Compound & System & Functional & Remark & Eb(S) at constant q = 0 (vs. free S atom, Eb > 0 means bound) [eV] & Eb(S) at constant q = -1 (vs. free S atom, Eb > 0 means bound) [eV] & Energy required to remove the bound S as a free atom when the Fermi level lies at the 4H-SiC valence band maximum (VBM) [eV] & Energy released on binding a free S atom with the Fermi level in the middle of the 4H-SiC band gap [eV] & S removal energy referenced to the free atom at EF = Ev + Eg of 4H-SiC (positive if bound) [eV] \\
\hline
a Si dangling bond (backed by three O) with added S near the interface of SiO2 on the polar faces of 4H-SiC & 4.6 Å into the amorphous SiO2 from interface 1, the Si face, (0001), of 4H-SiC against SiO2 & HSE06 hybrid DFT & one site in one model; the site was built around H, so may be tight; a lower structure may be missing; not checked against measurements & 3.62 & 4.85 & 1.56 & 3.12 & 4.85 \\